| Compound | Case | Functional | Remark | Solute binding energy relative to a substitutional site in bulk Mo, negative if bound [eV] |
|---|---|---|---|---|
| Cl at the Σ3 (112)[1-10] symmetric tilt grain boundary of bcc Mo | on a Mo site at a distance of 1.4 Å from the grain boundary plane, 1 solute atom per 0.73 nm² of boundary | r2SCAN | this method missed its lab check | -0.63 |